{"compound": "alpha-Al2O3", "space_group": "R-3c", "system": "interstitial Al, net spin 0 μB at charge +3 and 1 μB at charge +2", "method": "r²SCAN", "remark": "one charge is never the lowest (negative U); such values missed their lab check", "E(q = +3, Req of q = +2) − E(q = +3, Req of q = +3) [eV]": 3.06, "Huang–Rhys factor for lattice relaxation after the charge-state change +2 → +3, evaluated in charge state +3": 48, "ħω_eff, charge state q = +3, along the +3/+2 configuration coordinate [meV]": 61, "ħω_eff, charge state q = +2, along the +3/+2 configuration coordinate [meV]": 56, "luminescence band width at 0 K for capture of a hole by the defect with charge +2 [eV]": 0.94}
{"compound": "silicon", "system": "As substitutional complexed with a Sb substitutional, N↑ − N↓ equivalent to 1 μB at q = +1 and 0 μB at q = 0", "method": "HISS", "remark": "it has rearranged away from the named sites; the pair isn't bound at some charges; such values missed their lab check", "E(q = +1, Req of q = 0) − E(q = +1, Req of q = +1) [eV]": 0.76}